compound  space group  case  method  remark  result
monoclinic HfO2  P21/c  Tc on Hf's site, charge 0, spin 3/2, about C1 symmetry, nucleus: O with 1 Tc at 2.02 Å and 2 Hf at 2.10 to 2.16 Å, 2.02 Å from the atom with the most spin  DD-PBE0 on HSE06 geometries  -  ¹⁷O A_iso 0.32 MHz; axial component of the ¹⁷O hyperfine tensor, (A∥ − A_iso)/2 2.82 MHz; ¹⁷O NQCC -3.81 MHz; local spin population from Voronoi analysis 0.090 electrons
α-cristobalite SiO2(101) surface with 4.9 single silanol groups per nm²  -  band of the rock of CH2 bonded to C and Ru (mixed with the wag of CH2 bonded to C and Ru; one mode per cell) at the reacting site after the step O-H* + Ru(EtCp)(dmpd) → O-Ru(dmpd)* + EtCpH (dmpd = 2,4-dimethylpentadienyl), 1.6 nm² cell  GGA-PBEsol  not checked against measurements; the product may have lower forms; rough, from few k-points  in-plane IR intensity per cell (x + y) 4.2 km/mol
wurtzite AlN  No. 186  zirconium atom occupying an aluminum lattice site complexed with a titanium atom occupying an aluminum lattice site (ZrAl–TiAl), charge +1, spin 1/2, about Cs symmetry, nucleus: Al with 4 N at 1.87 to 1.90 Å, 2.96 Å from the atom with the most spin, mean of 2 alike  HSE06 hybrid DFT  -  quadrupole coupling constant CQ(²⁷Al) 3.74 MHz; EFG asymmetry (Vxx − Vyy)/Vzz 0.74; local spin population from Voronoi analysis 0.002 electrons
the gas-phase dissociation SbH(iPr)2 → Sb(iPr)2 + H  -  -  PBE0-D3(BJ)//ωB97X-D3(BJ)  not checked against measurements  bond dissociation energy (BDE) at 0 K 2.74 eV
amorphous Ga-Zn oxide (Ga:Zn = 1:5)  -  O atom (bonded to 4 Zn; 2.94 Å from the defect) at an O vacancy holding one H (charge +1; as H on metal; the missing O was bonded to 1 Ga and 2 Zn; nearest metals Zn at 1.7 Å, Zn at 1.8 Å, Ga at 2.9 Å, Zn at 3.0 Å and Zn at 3.5 Å)  LAK on r2SCAN geometries  such values missed their lab check; a learned potential made the glass  ¹⁷O quadrupolar coupling constant C_Q -1.59 MHz
a C vacancy near the interface of SiO2 on 4H-SiC(1-100)  -  3.7 Å into the 4H-SiC from interface 1, at a site bonded to 4 Si, Fermi level at the VBM of 4H-SiC, against graphite  HSE06 hybrid DFT  one site in one model; not checked against measurements  ΔHf (q = +2) 1.80 eV; ΔHf (q = +1) 3.12 eV; ΔHf (q = 0) 4.73 eV; ΔHf (q = -1) 7.46 eV; ΔHf (q = -2) 10.27 eV
an extra W atom in amorphous SiO2 of ordinary density, built by bond switching  -  charge +2, Fermi level at mid-gap, mean over cells' lowest sites  r2SCAN meta-GGA  not checked against measurements; the glass is a bond-switching model  incorporation energy with respect to bulk W 6.96 eV; incorporation energy relative to an isolated W atom -0.96 eV
adsorbed NH2 on Mo(110) with preadsorbed CH2CHCHCH2 at 1.8 per nm²  -  1.12 nm² cell  RPBE//rev-vdW-DF2  the same calculation in rev-vdW-DF2 missed its lab check on clean surfaces; the layer has a lower arrangement that the search missed  formation energy (reference species: NH3(g), H2(g)) -0.66 eV; change in adsorbate binding energy from the clean surface (positive = weakened, negative = strengthened) 0.07 eV
amorphous In-Ga-Zn-O (In:Ga:Zn = 3:2:1)  -  O atom (bonded to 2 In and 1 Ga; 2.80 Å from the defect) at an O vacancy holding one H (charge +1; as H on metal; the missing O was bonded to 2 In, 1 Ga and 1 Zn; nearest metals Ga at 1.9 Å, Zn at 2.1 Å, In at 2.3 Å, In at 2.7 Å and In at 3.2 Å)  HSE06 on r2SCAN geometries  such values missed their lab check; a learned potential made the glass  ¹⁷O quadrupolar coupling constant C_Q 3.44 MHz
amorphous Ga2O3 (a-Ga2O3)  -  O atom (bonded to 3 Ga; 3.05 Å from the defect) at an O vacancy (charge 0; the missing O was bonded to 3 Ga; nearest metals Ga at 1.6 Å, Ga at 1.6 Å, Ga at 2.7 Å, Ga at 3.1 Å and Ga at 3.6 Å)  HSE06 on r2SCAN geometries  such values missed their lab check; a learned potential made the glass  ¹⁷O quadrupolar coupling constant C_Q 6.41 MHz
an extra Ga atom in amorphous Ni50Ta50  -  relaxed from the largest voids, mean over sites  r2SCAN meta-GGA  not checked against measurements; a learned potential made the glass  incorporation energy with respect to bulk Ga -0.01 eV
Ge dangling bond backed by two Si and one Ge near the interface of SiO2 on relaxed Si0.75Ge0.25(001)  -  1.4 Å into the Si0.75Ge0.25 from interface 1, total charge +1, reaction: Ge-H + H on an anion → bare Ge + H2  HSE06 hybrid DFT  one path at one site in one model; this method missed its lab check  energy of the transition structure minus the summed energies of a lone neutral dangling bond, a gas-phase H2 molecule and a hole at the Si0.75Ge0.25 VB maximum 0.39 eV; FS energy vs. bare neutral DB, H2(g) and a hole at the Si0.75Ge0.25 VB edge 0.05 eV
SiH3-SiH3/OH⁻ etch reaction (silicon cluster model, Si-Si bond breaking, aqueous)  -  2 further explicit waters, etchant at 1 mol/L, associative path  DLPNO-CCSD(T)/CBS//B3LYP-D4 plus ωB97M-V/SMD solvation  this method missed its lab check; the change with temperature is unreliable  log10 of the reaction rate per bond in 1/s from the Eyring equation at 80 °C with 1 M etchant 5.4
bare cubic TaN(100), distorted  -  surface Ta atom (bonded to 5 N, and to S of the adsorbate; 0.7 Å below the adsorbate-free surface's top heavy atom) beside intact adsorbed thiophene, coverage 0.65 per nm²  PBEsol ΔSCF on r2SCAN+rVV10 geometries  its lab check passed, but had no case like this; the thin slab distorts; the surface is metastable, as it has a lower form; the slab is probably too thin, so it may be 0.4 eV off  Ta 4f7/2 relative binding energy (substrate line set to zero) -0.18 eV
fluorine adatom on Si-terminated IrSi(011) (lattice axes b < a < c) bearing 5.1 preadsorbed Cl atoms per square nanometre  -  1.57 nm² cell  optB88-vdW//rev-vdW-DF2  the same calculation in rev-vdW-DF2 missed its lab check on clean surfaces  adsorption energy E_ads (negative = bound) -4.65 eV; change in adsorbate binding energy from the clean surface (positive = weakened, negative = strengthened) 0.84 eV
amorphous In-Ga-Zn-O (In:Ga:Zn = 1:4:1)  -  O atom (bonded to 1 In, 2 Ga and 1 Zn; to 1 In and 2 Ga without the defect; 2.96 Å from the defect) at an O vacancy holding one H (charge +1; as H on metal; the missing O was bonded to 2 Ga and 1 Zn; nearest metals Zn at 1.6 Å, Ga at 1.7 Å, Ga at 3.1 Å, Ga at 3.1 Å and Ga at 3.3 Å)  LAK on r2SCAN geometries  such values missed their lab check; a learned potential made the glass  ¹⁷O quadrupolar coupling constant C_Q 4.34 MHz
(001)-oriented tetragonal P4mm BaTiO3 sandwiched between SrO-terminated SrRuO3(001) (bottom) and Pd(001) (top), with the electrodes shorted  -  17 cation planes thick, ending in TiO2, cubic perovskite SrRuO3 and fcc Pd strained to fit the film, abrupt single-domain model, polarized away from the top interface, reached by spontaneous reversal from the opposite polarity, planes counted from the interface that the polarization points away from  r2SCAN+rVV10  not checked against measurements  layer-resolved out-of-plane cation–anion polar shift (cation layer 13) 0.13 Å; layer-resolved out-of-plane cation–anion polar shift (cation layer 14) 0.11 Å; layer-resolved out-of-plane cation–anion polar shift (cation layer 15) 0.12 Å; layer-resolved out-of-plane cation–anion polar shift (cation layer 16) 0.12 Å; layer-resolved out-of-plane cation–anion polar shift (cation layer 17) 0.09 Å
amorphous In-Ga-O with In:Ga = 1:1  -  O atom (bonded to 1 In and 1 Ga; to 1 In and 2 Ga without the defect; 2.92 Å from the defect) at interstitial H (charge -1; as H on metal; nearest metals Ga at 1.5 Å, Ga at 2.6 Å, Ga at 2.9 Å, In at 2.9 Å and Ga at 3.0 Å)  HSE06 on r2SCAN geometries  such values missed their lab check; a learned potential made the glass; usually not the lowest form at this charge; includes a lasting rearrangement of the glass; the sign means little, as η is near 1  ¹⁷O quadrupolar coupling constant C_Q 4.85 MHz
amorphous In-Ga-Zn oxide (In:Ga:Zn = 3:1:1)  -  Zn atom (bonded to 4 O; 3.74 Å from the defect) at an O vacancy (charge +2; the missing O was bonded to 1 In and 2 Ga; nearest metals Ga at 2.1 Å, Ga at 2.2 Å, In at 2.8 Å, In at 3.4 Å and In at 3.5 Å)  LAK on r2SCAN geometries  such values missed their lab check; a learned potential made the glass  ⁶⁷Zn C_Q -23.6 MHz
polar orthorhombic (Pca21) ZrO2 with Ge on 3.12% of the cation sites and Ti on 3.12% of the cation sites  -  stress-free, one quasi-random Zr30GeTiO64 cell, uniform polarization reversal with oxygen crossing the cation planes, through Pbcm  r2SCAN+rVV10  -  cell volume per cation at the saddle point 32.73 Å³; theoretical bandgap (at the transition state) 3.58 eV
ZrSi2  Cmcm  Be on Zr's site, rich limits set by the pure elements or spontaneous vacancies, ignoring other compounds  RPBE on r2SCAN geometries  not checked against measurements  Be impurity formation energy in the Zr-rich limit, referenced to bulk Be 3.80 eV; Be impurity formation energy in the Si-rich limit, referenced to bulk Be 2.14 eV
hydroxylated α-Al2O3(1-102) with terminal and bridging OH densities of 4.1 and 4.1 nm⁻²  -  band of the bend of OH bonded to Al and Hf (the higher in wavenumber of 2 such; one mode per cell) at the reacting site after the step O-H* + HfCl4 → O-HfCl3* + HCl, 1.2 nm² cell  r2SCAN+rVV10  not checked against measurements; the product may have lower forms  integrated IR absorption intensity per cell, polarised along the surface normal 34 km/mol
Sn at the Σ3 (112)[1-10] twin (coherent, symmetric tilt) in bcc W  -  1.36 solute atoms per nm²  RPBE  the same calculation in r2SCAN missed its lab check  energy change on moving the solute from its most stable bulk W site to the most stable segregation site (negative if bound) -0.42 eV
Hf at the (10-12)[1-210] symmetric tilt grain boundary of hcp Ru  -  one solute atom per 0.69 nm²  GGA-PBEsol  the same calculation in r2SCAN missed its lab check  E_seg,min (from a bulk Ru substitutional site, negative if bound) -0.93 eV